{"formula": "rhombohedral In(IO3)3 (indium iodate)", "sg": "No. 148", "xc": "r2SCAN+rVV10", "CBM effective mass [m0]": 1.00}
{"formula": "rhombohedral Ba4N12Te", "sg": "No. 148", "xc": "DFT (r2SCAN)", "principal component of the electric field gradient at the tellurium site [×10²¹ V/m²]": 6.02, "Te quadrupolar asymmetry parameter η_Q": 0.00}
{"formula": "trigonal Rb2Np(PO4)2", "sg": "No. 147", "xc": "r2SCAN+U", "opposite-spin valence band edge below the VBM [eV]": 0.87, "onset of opposite-spin states above the bottom of the conduction band [eV]": 0.43}
{"formula": "monoclinic Sr5YSe6", "sg": "No. 12", "xc": "r2SCAN+rVV10", "L*": 41, "redness (a*)": -1, "b* value": -9, "CIELAB chroma C*": 9}
{"formula": "tetragonal HfRh6Sb", "sg": "No. 123", "xc": "DFT (r2SCAN)", "d_NN(Hf–Rh) [Å]": 2.77, "nearest-neighbour spacing d(Rh–Rh) [Å]": 2.77, "d_NN(Rh–Sb) [Å]": 2.77}
{"formula": "orthorhombic AgTlPo", "sg": "No. 62", "xc": "r2SCAN+rVV10", "⟨V_Bader⟩(Ag) [Å³]": 22.6, "⟨V_Bader⟩(Tl) [Å³]": 30.2, "⟨V_Bader⟩(Po) [Å³]": 35.2}
{"formula": "tetragonal LiTlNiF6", "sg": "No. 102", "xc": "r2SCAN+U", "d_NN(Ni–F) [Å]": 2.01, "d_NN(Li–F) [Å]": 2.03, "d_NN(Tl–F) [Å]": 2.16}
{"formula": "tetragonal Y2MgNi4Ga3", "sg": "No. 115", "xc": "DFT (r2SCAN)", "d ln μ/d ln V of the magnetic moment μ": 2.97, "bulk modulus under hydrostatic loading [GPa]": 106}